Task: estimate the CCSD(T) with measured sublimation enthalpies result for the reaction Ru(cymene)(chd)(g) + O2(g) → Ru(s) + cyclo[C(C(CH2)(CH3))CHCHC(CH3)CHCH](g) + C6H6(g) + 2 H2O(g) (chd: 1,3-cyclohexadiene, cymene: p-cymene).
Answer: enthalpy of reaction at 298 K -4.47 eV

Task: estimate the ωB97M-V with measured sublimation enthalpies result for the reaction MoCp(CO)2(NO)(g) + 1/9 NH3(g) → Mo(s) + 5/6 CpH(g) + 17/6 CO(g) + 5/9 N2(g) + 1/6 H2O(g) (remark: this method missed its lab check).
Answer: enthalpy of reaction at 298 K -0.92 eV

Task: estimate the CCSD(T) with measured sublimation enthalpies result for the reaction Ir(hfac)(CO)2(g) + NH3(g) → Ir(s) + 2 CF3CHO(g) + HCN(g) + 2 CO(g) + 1/2 H2(g) (hfac: hexafluoroacetylacetonate).
Answer: enthalpy of reaction at 298 K 3.14 eV

Q: What does ωB97M-V with measured sublimation enthalpies give for the reaction NiCl2(g) + SiH(CH3)3(g) → Ni(s) + SiCl(CH3)3(g) + HCl(g) (remark: this method missed its lab check)?
A: The enthalpy of reaction at 298 K is -2.31 eV.